First-principles data

Ru(chd) adsorbed on Al-terminated RuAl(100) (chd: 1,3-cyclohexadiene) was studied in rev-vdW-DF2, where its d<sub>min</sub>(Ru–Al), adsorbate Ru to surface Al equals 2.43 Å, its nearest-neighbour distance from adsorbate Ru to surface Ru equals 2.81 Å, its maximum Ru–C bond distance in the adsorbate equals 2.22 Å and its length of the longest C-C bond within the adsorbed species equals 1.54 Å.